Computed values

Q: What does HSE06@PBE give for a 2D form of HfS4Se2Sn2?
A: The theoretical energy band gap is 1.4 eV.

Q: What does r2SCAN give for orthorhombic O4ScTa (space group Cmc21, No. 36)?
A: The atomic volume is 13 A^3/atom.

Q: What does r2SCAN give for tetragonal BiCuO2 (space group P4mm, No. 99)?
A: The density of states N(E) averaged over approximately E_F ± 0.2 eV is 0.175 states/eV per atom and the mean Fermi velocity ⟨v_F⟩ is 5.291 10⁵ m/s.

Q: What does rev-vdW-DF2 give for monoclinic Mo3ReS4Te4 (space group Pm, No. 6) (P = 1 GPa)?
A: The atomic volume is 21 A^3/atom.

Q: What does PBEsol give for trigonal Al2CS (space group P3m1, No. 156) (-2.4% biaxial (11-20) strain at constant perpendicular cell length)?
A: The directional harmonic mean hole mass ⟨1/m_h*⟩⁻¹ is 0.545 m_e, the E(ε) − E(0) is 14.53 meV atom⁻¹ and the avg. in-plane stress (+ = tension) is -6.301 GPa.

Task: estimate the PBEsol result for cubic F2Pb (space group Fm-3m, No. 225) (+2.4% biaxial (001) strain at constant perpendicular cell length).
Answer: E(ε) − E(0) 9.125 meV atom⁻¹ and avg. in-plane stress (+ = tension) 3.976 GPa

Q: What does PBE give for rhombohedral Ca2GeHg3 (space group R-3m, No. 166)?
A: The atomic volume is 25 A^3/atom.

Q: What does MACE-MPA-0 (machine-learned potential) give for monoclinic Al2Co2Ti3 (space group C2/m, No. 12)?
A: The compression modulus is 146 GPa.

Task: estimate the r2SCAN+D3(BJ) result for InB3N2As2 (space group Imm2).
Answer: electron effective mass m* 0.72 m_e

Task: estimate the LDA+SOC result for a 2D form of Mo2ReS3Se3 (+1.5% in-plane biaxial strain) (remark: doubtful).
Answer: work function φ 4.6 eV

Q: What does PET-OMat-S (machine-learned potential) give for tetragonal AuCoLa2Sb4 (space group P-4m2, No. 115)?
A: The atomic volume is 26 A^3/atom.

Q: What does PET-MAD-S 1.6 (machine-learned potential) give for rhombohedral Li2NbO6Sb (space group R-3, No. 148)?
A: The atomic volume is 10 A^3/atom.

Task: estimate the PBE result for trigonal AsGa6N5 (space group P31m, No. 157) ((0001) plane strained biaxially by -0.8%).
Answer: directional harmonic mean hole mass ⟨1/m_h*⟩⁻¹ 0.317 m_e, E(ε) − E(0) 1.846 meV atom⁻¹ and avg. in-plane stress (+ = tension) -2.625 GPa

Task: estimate the PBEsol result for Sc7AlN8 (space group C2/m) (+1.2% uniaxial strain along [100]).
Answer: E(ε) − E(0) 1.577 meV atom⁻¹ and tension-positive uniaxial stress 3.989 GPa

Q: What does PBE+U give for Eu12Co6In (space group Im-3)?
A: The formation energy per atom is 0.1 eV per atom.

Task: estimate the SevenNet-l3i5 (machine-learned potential) result for monoclinic GeIrPtSi (space group Pm, No. 6) (remark: without LO-TO splitting).
Answer: highest-frequency Γ mode without LO–TO splitting 362 1/cm

Task: estimate the r2SCAN result for tetragonal Br4CMg4 (space group I4/mmm, No. 139) (P = 6 GPa).
Answer: atomic volume 18 A^3/atom

Q: What does SevenNet-l3i5 (machine-learned potential) give for cubic CoGaMnNb (space group F-43m, No. 216)?
A: The compression modulus is 136 GPa.

Task: estimate the RPBE result for hexagonal Zn (space group P6/mmm, No. 191).
Answer: density of states N(E) averaged over approximately E_F ± 0.2 eV 0.319 states/eV per atom and mean Fermi velocity ⟨v_F⟩ 12.82 10⁵ m/s

Q: What does PBE give for HfGeTi2O8 (space group P2) (+2.4% biaxial strain in the (001) plane)?
A: The theoretical min. direct gap is 2.621 eV.

Q: What does PBE0 give for LiAl5S8 (space group F-43m)?
A: The theoretical min. direct gap is 3.912 eV.

Task: estimate the GFN1-xTB (tight binding) result for hexagonal GeSi (space group P63/mmc, No. 194).
Answer: density of states N(E) averaged over approximately E_F ± 0.2 eV 0.494 states/eV per atom, mean Fermi velocity ⟨v_F⟩ 6.309 10⁵ m/s and energy relative to the P63mc phase 363.7 meV atom⁻¹

Q: What does PBE+U give for EuNdC5 (space group C2/c)?
A: The a is 15.41 Å, the unit cell dimension b is 7.385 Å, the cell parameter along the c axis is 8.156 Å and the angle between the a and c axes of the conventional cell is 114.9 °.

Task: estimate the SevenNet-0+D3(BJ) (machine-learned potential) result for monoclinic HfO8SiSn2 (space group C2/m, No. 12).
Answer: lowest zone-center optical phonon frequency (negative if imaginary) 96.06 1/cm